DFT results

When YAlO₃ (space group I4/mcm) is calculated with DFT-PBE (remark: doubtful), the hole mass (harmonic mean over directions) is 2.067 m_e.
When InAl₂P₃ (space group Pmm2) (ε = +3% along [010], all other strain components zero) is calculated with HSE06@PBE, the calculated smallest direct gap is 2.102 eV.
When PbGe₂SeTe₂ (space group P3m1) is calculated with HSE06@PBE, the calculated band gap is 0.80 eV.
When Sn7Si5 (space group P3m1) (at 0.5 GPa) is calculated with DFT-PBEsol, the density of states within about 0.4 eV of the Fermi level is 0.201 states/eV per atom.
We ran DFT-PBEsol on ilmenite LiNbO₃ (at a pressure of 12 GPa) and found that its change in volume is -10.54 %.
We ran WC on WMoO₆ (space group P2₁) (+2.4% biaxial strain in (001), no Poisson relaxation) and found that its calculated band gap is 0.69 eV.
We ran GFN1-xTB (tight binding) on α-Ti (under uniaxial strain of +4.5% in the [11-20] direction) and found that its energy relative to the unstrained cell is 17.57 meV/atom and its uniaxial stress, positive in tension is 6.061 GPa.
We ran PBE+D3(BJ) on HfMoS₄ (space group Pm) (under biaxial strain of +2% in the (001) plane) and found that its volume is 19.3 Å³ per atom.